Simulation summary

According to r2SCAN, the (10-10) surface of Mg6PtAg2 (space group P-3m1) (4.1 Å film) (remark: doubtful) has a DOS within ~0.2 eV of EF of 0.358 states/eV per atom.
At the PBEsol level, the Sr_{Y} defect (next to 6 Ag and 4 Au) in Y₂AuAg₃ (space group #99) (sublattice concentration 1/8) shows a ΔE_sub of 1.01 eV.
At the HSE06 level, the (101̄0) Ca₃NiAl₃Si₂ surface (space group #189) (11.8 Å slab) shows a computed bandgap energy of 0.00 eV.
According to r²SCAN+rVV10, CaScTaIr₂ (space group #119) has a computed bandgap energy of 0.00 eV.
At the PET-MAD-S 1.6 (machine-learned potential) level, SrYSb (space group #139) shows a C44 of 25.25 GPa and a polycrystalline Poisson's ratio ν (Hill average) of 0.237.
At the PBEsol level, the (112̄0) SrPdF₆ surface (space group #166) (7.3 Å slab) shows an ionisation energy of 8.49 eV.
According to N12-SX, Bi₂S₂Se (space group #166) (remark: doubtful) has a directionally averaged hole effective mass (harmonic mean) of 0.627 m_e.
According to HISS+SOC, Y substituting for Zr in ZrTe2 (space group P63mc) (12.5% Y) has a DOS within ~0.4 eV of EF of 0.136 states/eV per atom.
At the HSE06 level, the Y_{Mg} defect in chalcopyrite MgSiP₂ (space group #122) (sublattice concentration 1/10) shows a computed largest energy gap near the Fermi level of 1.900 eV and a computed HOMO-LUMO gap of 0.000 eV. In the lab, undoped MgSiP2 (chalcopyrite, I-42d) shows a band gap of 2.03 eV.
According to r²SCAN+rVV10, the Br_{O} defect in O1-NiO₂ (space group #164) (5.56% Br substitution) has a total spin magnetic moment of the cell of 1 Bohr magnetons and a maximum local spin moment of 0.290 Bohr magnetons.
According to HSE12, a (001) film of MnBiSe2Br (about 13 Å thick, with In for the outermost Bi) has a net spin moment of 0.80 μB per atom.
According to PBEsol, the As_{O} defect in BaSrCa₂Sb₂O (space group #107) (sublattice concentration 1/5) has a computed largest energy gap near the Fermi level of 0.421 eV and a computed HOMO-LUMO gap of 0.000 eV.
According to HSE03, a neutral Al-on-Ga antisite in a sheet of GaAlSe3 (30-atom cell) (remark: doubtful) has an ionisation energy of 6.87 eV.
At the HSE03 level, the (11-20) surface of IrCo2Ni (space group P-6m2) (7.8 Å film) (remark: doubtful: it includes the strain energy of another functional's geometry) shows a surface energy σ of 1.99 J/m2.
According to HSE06, the (101̄0) Sc₂Co₃Al surface (space group #194) (13.0 Å slab) has a net spin moment of 0.66 μB per atom.
At the PBEsol level, a (11-20) film of MgCu2Se2 (about 8 Å thick (on the ordered crystal's own axes), with Te for the outermost Se) shows an electron affinity (EA) of 3.82 eV.